Relaxed structures from a DFT study of interstitial O near the interface of monoclinic HfO2(001) on amorphous SiO2

They can include metastable forms and reference structures, such as a clean host or a free molecule. Learned potentials proposed many of the starting structures, and made any amorphous part.

A periodic cell (Hf50O179Si39), relaxed in r2SCAN:
268
Lattice="11.4649 0 0 0.1224 11.5557 0 0 0 26.6217" pbc="T T T"
O 2.852 8.587 0.05
O 10.479 1.783 0.095
O 0.523 4.018 0.053
O 7.933 8.82 0.131
O 3.451 11.28 0.098
O 6.118 4.131 0.303
O 1.215 6.63 0.312
O 2.785 2.253 0.517
O 0.568 9.223 0.514
O 7.442 0.218 0.623
O 9.626 5.218 0.552
O 5.481 6.981 0.721
Hf 5.665 11.379 0.699
Hf 3.573 6.738 0.934
Hf 9.978 8.962 1
Hf 0.77 2.175 1.216
Hf 7.726 4.451 1.248
Hf 9.115 0.744 1.405
Hf 4.699 3.152 1.382
Hf 2.395 10.044 1.53
Hf 0.11 5.505 1.617
Hf 6.817 7.954 1.689
O 1.176 0.254 1.768
O 8.289 2.647 1.809
O 3.601 4.876 1.763
O 5.843 9.693 1.892
O 10.616 7.294 2.02
O 5.453 1.407 2.354
O 10.117 10.643 2.414
O 7.734 6.126 2.472
O 3.273 8.3 2.544
O 0.9 3.711 2.552
O 10.802 1.697 2.738
O 8.604 8.626 2.736
O 6.279 3.983 2.828
O 3.836 10.921 2.775
O 1.626 6.206 2.888
O 3.531 2.817 3.228
O 8.127 0.52 3.287
O 10.306 5.066 3.262
O 1.239 9.69 3.264
O 5.863 7.54 3.49
Hf 7.139 2.261 3.688
Hf 2.612 4.582 3.716
Hf 9.487 6.93 3.726
Hf 4.823 9.318 3.745
Hf 0.331 11.512 3.654
Hf 3.961 1.017 4.024
Hf 1.758 7.89 4.131
Hf 8.658 10.267 4.105
Hf 10.852 3.304 4.165
Hf 6.307 5.652 4.179
O 1.926 0.757 4.405
O 8.845 2.999 4.514
O 4.313 5.358 4.486
O 6.642 9.996 4.457
O 11.215 7.528 4.579
O 5.855 1.284 5.03
O 1.302 3.606 5.109
O 8.212 5.897 5.127
O 10.542 10.519 5.053
O 3.637 8.22 5.153
O 11.144 1.437 5.34
O 4.363 10.698 5.344
O 6.593 3.754 5.388
O 2.062 6.051 5.442
O 8.939 8.36 5.38
O 3.589 2.02 5.901
O 1.356 8.95 5.92
O 8.273 11.272 5.931
O 10.494 4.348 5.973
O 5.952 6.569 6.057
Hf 1.586 1.716 6.288
Hf 10.843 8.602 6.347
Hf 6.269 10.94 6.295
Hf 8.473 4.035 6.353
Hf 3.922 6.336 6.387
Hf 9.898 0.394 6.713
Hf 5.31 2.726 6.714
Hf 3.099 9.63 6.739
Hf 0.766 5.042 6.794
Hf 7.694 7.325 6.794
O 2.136 11.426 7.039
O 8.967 2.216 7.131
O 4.361 4.511 7.14
O 6.706 9.102 7.097
O 11.315 6.839 7.241
O 6.21 1.031 7.655
O 1.651 3.335 7.716
O 10.88 10.259 7.651
O 8.576 5.635 7.78
O 4.003 7.942 7.768
O 0.1 1.277 7.947
O 4.777 10.507 7.93
O 7.015 3.612 7.996
O 9.349 8.18 8.033
O 2.447 5.904 8.054
O 8.831 0.073 8.527
O 4.275 2.416 8.54
O 2.002 9.284 8.506
O 11.156 4.7 8.635
O 6.669 7.027 8.691
Hf 7.918 1.865 8.906
Hf 5.668 8.8 8.943
Hf 1.093 11.103 8.877
Hf 3.326 4.199 8.981
Hf 10.237 6.51 9.074
Hf 4.707 0.586 9.284
Hf 0.166 2.883 9.374
Hf 7.104 5.197 9.438
Hf 9.384 9.817 9.358
Hf 2.499 7.547 9.458
O 2.711 0.239 9.671
O 7.392 9.541 9.714
O 9.64 2.442 9.869
O 5.096 4.893 9.853
O 0.532 7.102 9.929
O 11.268 10.119 10.21
O 6.596 0.834 10.251
O 2.028 3.17 10.308
O 8.97 5.393 10.419
O 4.434 7.73 10.392
O 0.466 0.987 10.534
O 7.341 3.292 10.534
O 5.14 10.23 10.513
O 2.831 5.6 10.642
O 9.69 7.935 10.72
O 4.324 1.619 11.066
O 2.122 8.857 11.105
O 8.974 10.952 11.135
O 11.262 3.867 11.267
Hf 2.318 1.216 11.525
O 6.719 6.108 11.52
Hf 9.227 3.636 11.598
Hf 4.713 5.927 11.628
Hf 7.065 10.463 11.597
Hf 0.123 8.272 11.705
Hf 6.139 2.195 11.787
Hf 10.756 11.539 11.822
Hf 3.859 9.48 11.906
Hf 1.56 4.598 12.038
O 7.517 8.751 12.348
Hf 8.421 7.031 12.357
O 3.049 11.162 12.368
O 5.012 3.857 12.463
O 1.472 6.905 12.577
O 11.01 9.851 12.724
O 9.653 1.668 12.776
O 7.225 0.675 12.876
O 2.543 2.9 12.85
O 7.613 3.081 13.044
O 4.023 7.733 13.01
O 0.712 0.69 13.114
O 9.366 4.937 13.115
O 10.492 7.081 13.139
O 5.486 10.52 13.089
O 3.295 5.416 13.27
Si 4.009 3.107 13.526
O 4.769 1.596 13.602
Si 8.268 1.715 13.632
Si 2.727 6.909 13.594
O 0.49 4.8 13.666
Si 10.604 5.613 13.938
Si 5.05 0.056 14.245
O 1.623 9.867 14.249
O 8.101 6.973 14.345
Si 0.869 11.34 14.444
O 3.944 3.574 15.023
O 2.308 7.444 15.071
O 3.979 10.976 15.095
O 10.831 11.109 15.062
O 8.254 1.692 15.254
O 6.139 0.329 15.398
O 10.448 5.492 15.548
Si 1.593 8.835 15.514
O 8.931 9.24 15.451
O 1.595 0.482 15.656
Si 8.243 7.771 15.719
O 11.49 8.672 15.853
Si 10.343 9.832 15.949
Si 6.929 1.467 16.211
Si 2.925 11.149 16.291
O 6.096 2.866 16.372
Si 4.693 3.696 16.431
O 6.789 7.9 16.394
O 4.798 5.284 16.709
O 2.383 9.653 16.692
O 9.112 7.101 16.944
Si 10.311 6.032 17.061
O 3.453 0.379 17.534
O 3.654 3.065 17.473
O 10.231 10.294 17.48
O 0.229 6.718 17.56
O 7.236 0.881 17.684
O 4.617 7.81 17.67
Si 6.145 8.382 17.78
O 6.438 9.961 17.841
Si 4.247 6.241 17.905
O 10.011 4.909 18.225
O 2.671 6.099 18.154
Si 3.136 1.79 18.283
O 1.539 1.894 18.472
Si 7.093 11.171 18.689
Si 1.255 6.523 18.787
Si 10.122 10.69 19.027
O 5.051 5.704 19.202
O 6.702 7.755 19.189
O 10.829 0.497 19.26
O 8.534 10.831 19.37
Si 0.426 1.65 19.623
O 3.996 1.813 19.635
O 1.398 7.886 19.633
Si 10.723 4.548 19.662
O 0.661 5.358 19.742
O 11.02 2.979 19.804
O 5.964 11.444 19.81
Si 6.177 6.485 20.049
O 10.822 9.559 19.96
O 7.42 5.516 20.35
Si 0.787 9.059 20.544
Si 4.882 0.895 20.618
O 1.887 10.258 20.574
O 1.299 1.273 20.945
O 9.83 4.929 20.96
O 5.946 1.801 21.407
O 3.742 0.162 21.539
O 5.454 6.851 21.467
Si 2.248 11.547 21.487
Si 8.361 5.072 21.587
O 5.237 4.22 21.956
O 0.578 8.54 22.068
O 7.78 3.658 22.189
Si 6.279 3.045 22.359
Si 5.026 5.718 22.546
O 8.321 6.234 22.737
O 1.499 11.416 22.964
O 3.529 5.816 23.088
Si 0.697 9.108 23.567
O 1.945 10.215 23.688
O 5.992 5.825 23.84
O 6.043 2.448 23.857
Si 7.383 6.59 24.028
O 10.739 9.684 24.025
O 10.146 0.616 24.331
O 7.097 8.146 24.295
O 11.245 2.918 24.405
O 1.686 4.655 24.355
Si 3.203 5.141 24.537
O 8.262 10.391 24.524
O 3.527 1.387 24.583
O 1.167 8.011 24.643
O 10.673 5.423 24.775
Si 9.797 10.703 24.834
Si 4.803 2.394 24.879
O 4.126 3.851 24.889
Si 0.32 4.296 25.067
Si 11.098 1.546 25.2
O 8.109 5.972 25.347
Si 7.255 9.396 25.325
O 1.127 1.031 25.705
O 3.451 6.173 25.698
O 5.918 10.172 25.733
Si 9.659 6.135 25.807
Si 2.765 1.046 25.975
O 10.117 7.639 26.051
Si 1.349 8.084 26.242
O 5.218 1.8 26.352
O 9.967 10.715 26.451

A periodic cell (Hf50O179Si39, charge -2), relaxed in r2SCAN:
268
Lattice="11.4649 0 0 0.1224 11.5557 0 0 0 26.6217" pbc="T T T"
O 10.54 1.83 0.044
O 2.95 8.552 0.015
O 8.006 8.871 0.13
O 1.266 6.686 0.184
O 3.453 11.232 0.173
O 6.124 3.986 0.279
O 0.643 9.249 0.476
O 7.5 0.264 0.63
O 2.815 2.392 0.61
O 9.615 5.231 0.571
O 5.529 6.967 0.654
Hf 5.734 11.361 0.712
Hf 3.614 6.659 0.774
Hf 10.04 8.976 0.963
Hf 0.838 2.15 1.151
Hf 7.717 4.423 1.221
Hf 9.196 0.769 1.377
Hf 4.721 3.08 1.394
Hf 0.159 5.529 1.54
Hf 2.449 10.035 1.514
Hf 6.854 7.937 1.649
O 1.223 0.255 1.806
O 8.344 2.657 1.816
O 3.655 4.885 1.784
O 5.868 9.648 1.908
O 10.668 7.315 1.995
O 7.758 6.12 2.446
O 10.155 10.639 2.396
O 5.547 1.401 2.471
O 0.931 3.734 2.494
O 3.303 8.293 2.537
O 10.84 1.697 2.723
O 8.64 8.62 2.719
O 6.336 3.986 2.831
O 1.639 6.217 2.843
O 3.873 10.911 2.82
O 10.355 5.075 3.226
O 8.192 0.521 3.292
O 3.565 2.799 3.271
O 1.258 9.68 3.264
O 5.899 7.516 3.463
Hf 0.367 11.509 3.639
Hf 7.165 2.24 3.688
Hf 2.64 4.582 3.664
Hf 9.52 6.917 3.687
Hf 4.846 9.287 3.733
Hf 4.006 0.998 4.053
Hf 10.888 3.309 4.111
Hf 1.788 7.885 4.091
Hf 8.687 10.259 4.08
Hf 6.333 5.643 4.156
O 1.959 0.735 4.429
O 8.887 3 4.508
O 4.338 5.342 4.491
O 6.67 9.983 4.46
O 11.236 7.519 4.564
O 10.561 10.5 5.047
O 5.896 1.266 5.083
O 1.322 3.585 5.083
O 8.233 5.883 5.105
O 3.656 8.195 5.151
O 11.161 1.422 5.336
O 6.617 3.733 5.392
O 2.076 6.031 5.42
O 8.959 8.339 5.377
O 4.393 10.668 5.367
O 3.613 1.988 5.937
O 1.377 8.927 5.915
O 8.296 11.252 5.931
O 10.519 4.343 5.951
O 5.97 6.561 6.049
Hf 1.601 1.695 6.276
Hf 8.505 4.012 6.327
Hf 10.865 8.58 6.329
Hf 6.296 10.917 6.295
Hf 3.938 6.314 6.366
Hf 9.918 0.372 6.696
Hf 5.338 2.706 6.721
Hf 3.112 9.607 6.732
Hf 0.784 5.023 6.766
Hf 7.713 7.306 6.774
O 2.141 11.401 7.049
O 8.98 2.193 7.134
O 4.377 4.492 7.145
O 6.728 9.082 7.112
O 11.321 6.815 7.234
O 10.89 10.239 7.647
O 6.223 1.004 7.68
O 1.662 3.319 7.707
O 8.582 5.618 7.758
O 4.011 7.92 7.766
O 4.788 10.481 7.944
O 0.108 1.254 7.955
O 7.029 3.587 7.996
O 2.451 5.885 8.044
O 9.358 8.157 8.044
O 8.832 0.039 8.523
O 2.006 9.259 8.509
O 4.295 2.399 8.561
O 11.158 4.668 8.622
O 6.672 6.997 8.687
Hf 7.915 1.83 8.899
Hf 5.672 8.77 8.941
Hf 1.089 11.073 8.877
Hf 3.324 4.175 8.969
Hf 10.234 6.475 9.064
Hf 4.707 0.558 9.288
Hf 0.165 2.858 9.365
Hf 7.105 5.167 9.419
Hf 9.379 9.795 9.358
Hf 2.491 7.52 9.451
O 2.705 0.218 9.674
O 7.392 9.501 9.74
O 9.641 2.392 9.875
O 5.094 4.87 9.857
O 0.524 7.072 9.927
O 11.254 10.089 10.214
O 6.59 0.8 10.264
O 2.023 3.14 10.301
O 8.963 5.327 10.376
O 4.424 7.7 10.396
O 7.327 3.253 10.53
O 5.135 10.196 10.52
O 0.457 0.954 10.553
O 2.821 5.568 10.634
O 9.681 7.874 10.747
O 4.314 1.569 11.086
O 2.104 8.817 11.109
O 8.962 10.93 11.145
O 11.251 3.832 11.262
Hf 2.307 1.181 11.533
O 6.714 6.088 11.527
Hf 9.206 3.589 11.58
Hf 4.704 5.896 11.621
Hf 7.053 10.437 11.613
Hf 0.097 8.23 11.717
Hf 6.125 2.164 11.795
Hf 10.742 11.514 11.844
Hf 3.842 9.448 11.904
Hf 1.546 4.568 12.031
Hf 8.391 7.003 12.405
O 7.512 8.737 12.391
O 3.002 11.115 12.367
O 4.992 3.83 12.46
O 1.445 6.864 12.573
O 10.987 9.813 12.723
O 9.624 1.633 12.82
O 2.529 2.869 12.843
O 7.202 0.651 12.892
O 7.596 3.059 13.043
O 3.992 7.715 13.023
O 9.343 4.92 13.059
O 5.448 10.502 13.09
O 0.679 0.636 13.162
O 10.465 7.053 13.213
O 3.276 5.394 13.251
Si 3.991 3.087 13.533
O 4.767 1.587 13.623
Si 2.698 6.88 13.595
Si 8.23 1.698 13.671
O 0.469 4.766 13.661
Si 10.565 5.546 13.941
Si 5.028 0.034 14.258
O 1.568 9.8 14.285
O 8.011 6.879 14.373
Si 0.822 11.277 14.489
O 3.882 3.594 15.01
O 2.267 7.389 15.075
O 3.917 11.018 15.086
O 10.785 11.034 15.099
O 8.158 1.702 15.291
O 6.135 0.24 15.398
O 9.008 9.076 15.393
O 10.311 5.281 15.52
Si 1.598 8.791 15.57
O 1.526 0.403 15.719
Si 8.234 7.68 15.745
O 11.528 8.672 16.046
Si 10.314 9.77 16.017
Si 6.838 1.407 16.264
Si 2.908 11.122 16.333
O 5.916 2.749 16.403
O 6.82 8.007 16.424
Si 4.529 3.603 16.48
O 2.462 9.588 16.695
O 4.742 5.167 16.809
O 9.079 6.93 16.944
Si 10.243 5.809 17.05
O 3.371 2.978 17.395
O 0.237 6.401 17.429
O 9.992 10.261 17.501
O 3.398 0.346 17.58
O 4.619 7.756 17.631
O 7.134 0.862 17.739
Si 6.093 8.45 17.787
O 6.197 10.04 17.903
Si 4.267 6.205 17.967
O 9.955 4.715 18.249
O 2.694 6.075 18.229
Si 3.002 1.729 18.36
O 1.409 1.683 18.644
Si 1.192 6.312 18.731
Si 6.847 11.231 18.828
Si 9.874 10.593 19.077
O 6.731 7.835 19.155
O 10.636 0.357 19.346
O 5.126 5.76 19.255
O 8.306 10.776 19.435
O 3.91 1.918 19.627
O 0.694 5.073 19.638
O 1.065 7.669 19.564
Si 10.699 4.369 19.694
Si 0.29 1.429 19.799
O 5.633 0.007 19.921
O 10.52 9.369 19.935
O 10.918 2.803 19.969
Si 6.252 6.59 20.066
O 1.595 10.065 20.348
O 7.534 5.677 20.372
Si 0.514 8.876 20.46
Si 4.656 1.102 20.841
O 9.892 4.955 20.974
O 1.057 0.927 21.143
O 6.118 1.969 21.133
O 3.687 11.363 21.233
O 5.538 7.042 21.46
Si 2.12 11.16 21.452
Si 8.423 5.144 21.615
O 5.372 4.45 21.829
O 0.413 8.405 22.016
O 3.877 2.001 22.114
Si 6.311 3.146 22.193
O 7.839 3.739 22.188
Si 5.061 5.882 22.495
O 8.364 6.271 22.805
O 1.665 10.516 22.913
O 3.528 6.021 22.95
Si 0.719 9.26 23.36
Si 4.207 2.334 23.627
O 5.837 2.598 23.666
O 5.95 5.99 23.847
O 10.768 9.711 23.994
Si 7.383 6.661 24.051
O 3.537 3.684 24.221
O 1.432 5.177 24.21
O 10.364 0.647 24.318
O 11.463 2.943 24.334
Si 3.037 5.205 24.274
O 7.216 8.243 24.269
O 3.535 1.175 24.535
O 1.355 8.338 24.543
O 8.342 10.515 24.552
O 10.434 5.301 24.734
Si 9.902 10.777 24.818
Si 0.281 4.396 24.986
Si 11.311 1.595 25.192
Si 7.35 9.474 25.314
O 8.015 6.055 25.436
O 3.554 5.884 25.622
O 5.984 10.184 25.734
O 1.296 1.175 25.821
Si 9.596 6.133 25.818
O 10.16 7.611 26.029
Si 3.228 1.174 26.122
Si 1.431 8.164 26.143
O 10.051 10.754 26.444
O 4.887 1.558 26.572
O 0.562 4.116 26.588

A periodic cell (Hf50O179Si39, charge +1, net moment 1 μB), relaxed in HSE06:
268
Lattice="11.4649 0 0 0.1224 11.5557 0 0 0 26.6217" pbc="T T T"
O 10.506 1.836 0.117
O 0.53 4.086 0.061
O 2.876 8.649 0.101
O 7.943 8.842 0.105
O 3.456 11.33 0.092
O 1.179 6.731 0.219
O 6.165 4.156 0.311
O 2.775 2.31 0.506
O 9.634 5.308 0.522
O 0.585 9.317 0.528
O 7.458 0.267 0.619
Hf 5.69 11.415 0.7
O 5.463 7.025 0.75
Hf 3.559 6.789 0.961
Hf 9.994 9.021 0.989
Hf 0.787 2.24 1.241
Hf 7.761 4.493 1.26
Hf 9.12 0.8 1.423
Hf 4.734 3.204 1.401
Hf 0.126 5.588 1.601
Hf 2.413 10.11 1.567
Hf 6.823 7.996 1.686
O 1.202 0.325 1.784
O 8.317 2.693 1.824
O 3.624 4.912 1.764
O 5.862 9.738 1.893
O 10.626 7.357 2.006
O 5.473 1.454 2.361
O 10.128 10.695 2.401
O 7.745 6.172 2.47
O 0.908 3.781 2.553
O 3.289 8.36 2.57
O 10.823 1.748 2.747
O 8.618 8.672 2.722
O 6.303 4.021 2.83
O 1.676 6.272 2.828
O 3.866 10.969 2.783
O 3.543 2.857 3.225
O 10.322 5.119 3.232
O 8.141 0.561 3.288
O 1.254 9.745 3.275
O 5.885 7.583 3.49
Hf 0.217 0.006 3.664
Hf 7.148 2.298 3.7
Hf 2.623 4.623 3.706
Hf 9.494 6.973 3.72
Hf 4.84 9.353 3.754
Hf 3.971 1.06 4.038
Hf 1.771 7.935 4.138
Hf 8.667 10.304 4.109
Hf 10.859 3.357 4.169
Hf 6.317 5.693 4.184
O 1.94 0.792 4.415
O 8.858 3.04 4.516
O 4.324 5.391 4.486
O 6.658 10.03 4.465
O 11.229 7.561 4.569
O 5.863 1.323 5.037
O 10.547 10.561 5.05
O 1.309 3.644 5.107
O 8.22 5.937 5.122
O 3.646 8.257 5.162
O 11.159 1.473 5.341
O 6.609 3.784 5.388
O 2.071 6.082 5.418
O 8.958 8.391 5.375
O 4.381 10.727 5.35
O 3.598 2.054 5.902
O 1.366 8.976 5.921
O 8.283 11.306 5.926
O 10.5 4.39 5.961
O 5.959 6.601 6.051
Hf 1.598 1.743 6.29
Hf 10.858 8.624 6.347
Hf 6.285 10.966 6.3
Hf 8.485 4.061 6.353
Hf 3.933 6.363 6.381
Hf 9.907 0.424 6.717
Hf 5.32 2.758 6.722
Hf 3.109 9.66 6.748
Hf 0.777 5.071 6.794
Hf 7.703 7.354 6.796
O 2.141 11.45 7.046
O 8.975 2.24 7.138
O 4.37 4.538 7.146
O 6.722 9.13 7.108
O 11.322 6.862 7.243
O 10.88 10.281 7.648
O 6.21 1.054 7.661
O 1.652 3.358 7.716
O 8.573 5.659 7.774
O 4.002 7.963 7.768
O 4.789 10.521 7.933
O 0.107 1.291 7.951
O 7.023 3.627 7.993
O 2.452 5.918 8.044
O 9.358 8.193 8.037
O 8.826 0.082 8.52
O 4.28 2.433 8.538
O 2.009 9.302 8.508
O 11.157 4.71 8.62
O 6.665 7.037 8.678
Hf 7.912 1.873 8.902
Hf 5.669 8.808 8.941
Hf 1.091 11.114 8.876
Hf 3.326 4.209 8.975
Hf 10.237 6.513 9.071
Hf 4.706 0.599 9.286
Hf 0.162 2.895 9.373
Hf 7.101 5.209 9.434
Hf 9.378 9.833 9.359
Hf 2.49 7.556 9.455
O 2.711 0.255 9.669
O 7.394 9.53 9.737
O 9.641 2.436 9.871
O 5.096 4.894 9.864
O 0.53 7.102 9.934
O 11.256 10.132 10.206
O 6.589 0.844 10.257
O 2.022 3.183 10.308
O 8.962 5.382 10.399
O 4.424 7.741 10.39
O 0.47 0.993 10.547
O 7.34 3.293 10.529
O 5.142 10.231 10.515
O 2.834 5.604 10.642
O 9.697 7.913 10.74
O 4.319 1.627 11.067
O 2.11 8.836 11.11
O 8.97 10.95 11.139
O 11.255 3.873 11.253
Hf 2.326 1.212 11.522
O 6.717 6.124 11.509
Hf 9.219 3.625 11.578
Hf 4.713 5.928 11.623
Hf 7.066 10.452 11.605
Hf 0.118 8.253 11.717
Hf 6.131 2.203 11.79
Hf 10.757 11.534 11.823
Hf 3.852 9.469 11.895
Hf 1.555 4.592 12.028
Hf 8.413 7.026 12.373
O 7.532 8.757 12.388
O 3.023 11.144 12.351
O 5.014 3.864 12.493
O 1.464 6.88 12.589
O 11.025 9.845 12.721
O 9.636 1.647 12.794
O 2.541 2.892 12.846
O 7.201 0.671 12.885
O 7.616 3.071 13.039
O 4.012 7.707 12.994
O 9.351 4.942 13.077
O 5.46 10.508 13.088
O 0.677 0.654 13.157
O 10.482 7.071 13.191
O 3.291 5.386 13.278
Si 3.995 3.116 13.537
O 4.786 1.611 13.596
Si 8.25 1.705 13.637
Si 2.728 6.88 13.589
O 0.477 4.779 13.655
Si 10.585 5.573 13.926
Si 5.04 0.065 14.221
O 1.607 9.823 14.271
O 8.056 6.893 14.361
Si 0.81 11.272 14.457
O 3.883 3.498 15.063
O 2.339 7.409 15.075
O 10.786 10.99 15.092
O 3.924 11.076 15.064
O 8.204 1.684 15.265
O 6.128 0.264 15.392
O 10.392 5.339 15.528
Si 1.637 8.796 15.53
O 8.978 9.057 15.556
O 1.493 0.413 15.707
Si 8.218 7.621 15.761
O 0.097 8.608 15.962
Si 10.366 9.714 15.998
Si 6.893 1.402 16.219
Si 2.891 11.146 16.273
O 6.013 2.761 16.436
O 6.769 7.851 16.42
Si 4.62 3.6 16.475
O 4.772 5.182 16.749
O 2.461 9.618 16.674
O 9.008 6.843 16.983
Si 10.225 5.793 17.056
O 3.388 0.355 17.549
O 3.57 3.006 17.546
O 10.239 10.21 17.525
O 0.128 6.506 17.57
O 7.206 0.793 17.691
O 4.574 7.725 17.668
Si 6.091 8.319 17.783
Si 4.214 6.159 17.912
O 6.327 9.906 17.874
O 2.631 6.01 18.128
O 9.997 4.627 18.21
Si 3.085 1.72 18.36
O 1.507 1.765 18.698
Si 1.187 6.275 18.742
Si 7.03 11.1 18.695
Si 10.044 10.583 19.05
O 4.988 5.66 19.235
O 6.657 7.703 19.186
O 10.8 0.329 19.387
O 8.469 10.723 19.374
O 2.756 9.93 19.49
O 3.935 1.708 19.72
Si 10.682 4.339 19.676
O 0.663 5.08 19.688
O 1.24 7.617 19.671
Si 0.377 1.472 19.805
O 5.95 11.397 19.863
O 10.966 2.787 20.019
Si 6.141 6.437 20.048
O 10.727 9.416 19.992
O 7.382 5.462 20.322
Si 0.574 8.728 20.548
O 1.924 9.986 20.521
Si 4.86 0.821 20.679
O 9.796 4.875 20.918
O 1.185 0.922 21.15
O 5.867 1.753 21.49
O 5.443 6.834 21.464
O 3.726 0.009 21.605
Si 8.33 5.037 21.558
Si 2.273 11.34 21.724
O 5.226 4.212 21.986
O 0.551 8.457 22.107
O 7.758 3.623 22.163
Si 6.257 3.03 22.386
Si 5.032 5.718 22.564
O 8.308 6.23 22.672
O 1.714 10.579 23.014
O 3.542 5.847 23.109
Si 0.72 9.325 23.476
O 6.019 5.855 23.832
O 6.051 2.468 23.893
O 10.757 9.84 23.936
Si 7.406 6.635 23.981
O 7.116 8.193 24.243
O 10.136 0.711 24.337
O 11.251 2.983 24.424
O 1.709 4.682 24.36
O 8.271 10.426 24.495
O 3.523 1.435 24.583
Si 3.217 5.184 24.565
O 1.335 8.415 24.625
O 10.719 5.502 24.76
Si 9.787 10.789 24.818
Si 4.803 2.436 24.902
O 4.146 3.897 24.905
Si 0.338 4.36 25.077
Si 11.101 1.616 25.224
O 8.162 6.048 25.284
Si 7.269 9.425 25.304
O 1.135 1.054 25.656
O 3.447 6.223 25.715
O 5.94 10.208 25.721
Si 9.695 6.223 25.778
Si 2.767 1.1 25.989
O 10.159 7.729 26.005
Si 1.376 8.215 26.235
O 5.2 1.837 26.368
O 9.976 10.765 26.421
